When Ga2BaSiS6 (P1, no. 1) is calculated with DD-r2SCANH with spin-orbit coupling, the bandgap difference (lowest direct − fundamental, DD-r2SCANH) is 0.14 eV. We ran DD-r2SCANH with spin-orbit coupling on pyrochlore Ti2Lu2O7 (Fd-3m, no. 227) and found that its bandgap difference (lowest direct − fundamental, DD-r2SCANH) is 0.03 eV. We ran DD-r2SCANH with spin-orbit coupling on AlZnON (Pmc21, no. 26) and found that its bandgap difference (lowest direct − fundamental, DD-r2SCANH) is 0.44 eV. We ran DD-r2SCANH with spin-orbit coupling on Al5Sb3Te3 (Pmm2) and found that its bandgap difference (lowest direct − fundamental, DD-r2SCANH) is 0.10 eV.